Calculated properties

[r2SCAN ΔSCF] m-zirconium dioxide, chromium-on-zirconium substitution (Cr_{Zr}), charge +2, atom: O with 1 Cr at 1.67 Å and 2 Zr at 2.40 to 2.47 Å, 1.7 Å from the defect (remark: such values missed their lab check; metastable, as the same atoms form a lower defect; the ground state's spin is unsure; less sure, as charge may have moved towards the hole): core-level O 1s binding-energy shift (relative to the same site in the perfect crystal) = 1.57 eV, core-level O 1s binding-energy shift (relative to the mean over O's sites in the perfect crystal) = 1.34 eV, final-state (screening) part of the O 1s shift (relative to the same site in the perfect crystal) = -1.03 eV
[LAK ΔSCF on r2SCAN geometries] m-HfO2(001) between two Ti3AlC(001) contacts, O atom (bonded to 3 Hf at 2.01 to 2.12 Å; 2.6 Å from the defect's centre; 3.5 Å into the monoclinic HfO2(001) from the electrode's outer plane) at interstitial O (1.9 Å into the monoclinic HfO2(001) from the electrode's outer plane) in a stack (remark: atoms' shifts narrowly missed their lab check; one small model of the interface; the stack's own moments are left out; the shift's zero is unsure by a few tenths of an eV): core-level O 1s binding-energy shift (relative to the mean line 3 to 5.5 Å from the metal in the monoclinic HfO2(001) without the defect) = -0.51 eV